Calculated properties

crystal & case & functional & remark & result \\
\hline
one Br atom on free-standing graphene with a six-atom hole (one ring) whose 6 rim atoms are replaced by O & - & r2SCAN+rVV10 & the atom probably desorbs more easily than it passes & zero-point correction to the barrier to pass through the sheet from where it lands 0.00 eV \\
aqueous conversion of [Cu(C6H4O2)(H2O)2] (square planar, doublet, ligand bound by 2 phenolic O) to [Cu(C6H4O2)(H2O)] (T-shaped, doublet, ligand bound by 2 phenolic O) & balanced by liquid water; ligand, in any protonation state: catecholate & ωB97M-V/SMD//B3LYP-D4 with 12 explicit outer waters and a learned potential's vibrations & not checked against measurements; unsure by about 10 kJ/mol; a ligand is largely a radical, so the oxidation state is only formal & change in standard Gibbs free energy at 25 °C 40.0 kJ/mol \\
F-terminated Si(100)-(2×1) (one F per dimer atom) & etch step (*Si)2(*SiF)SiF + HF(g) → (*Si)2SiF2 + *SiHF (HF breaking the Si-Si dimer bond; doped with P; P in place of a subsurface Si, two bonds from the site), 1.18 nm² cell & r2SCAN+rVV10 & this method missed its lab check on barriers; a state is metallic, and so sensitive to the k-mesh; for very heavy doping, and the dopant's effect is uncertain by about 0.1 eV & E(TS) − E(adsorbed reactants) 1.55 eV; ΔE‡ measured from the separated reactants 1.14 eV; back-reaction barrier 2.69 eV \\
gaseous GaMe(OMe)⁺ & singlet, cation of: methoxo(methyl)gallium & ωB97X-D3(BJ) & - & zero-point vibrational energy (ZPVE) 2.141 eV \\
low-density a-InGaZnO4 model with ρ = 5.24 g·cm⁻³ & Ga atom (bonded to 4 O; 2.88 Å from the defect) at interstitial H (charge -1; as a hydroxyl; nearest metals Zn at 2.4 Å, Ga at 2.6 Å, In at 2.6 Å, In at 2.7 Å and Ga at 2.9 Å) & r²SCAN & such values missed their lab check; a learned potential made the glass; metals trap two of the electrons, and in HSE06 such forms are almost never as stable as charge +1; the sign means little, as η is near 1 & ⁷¹Ga quadrupolar coupling constant C_Q 12.4 MHz; η_Q 0.90 \\
the gas-phase oxygen transfer Ir(acac) + N2O → IrO(acac) + N2 & acac: acetylacetonate & ωB97M-V//ωB97X-D3(BJ) & this method missed its lab check on activation energies; strong spin-orbit coupling is left out & H(TS) − H(separated reactants) at 298 K on the triplet (S = 1) surface 0.1 kJ/mol \\
bare β-Ga2O3(010) & reaction SiMe3(NMe2) → SiMe3* + NMe2* (dissociative adsorption), 1.37 nm² cell & HSE06-D3(BJ)//r2SCAN+rVV10 & not checked against measurements & reactant adsorption energy (negative if bound) -2.04 eV; overall reaction energy, from the separated reactants to the product -3.53 eV \\
isolated neutral I–Hf diatomic system & lowest electronic state found, spin-unrestricted & scalar-relativistic ωB97M-V & unlike r2SCAN's & N↑ − N↓ at 0.4 Å separation 3; N↑ − N↓ at 1.6 Å separation 1 \\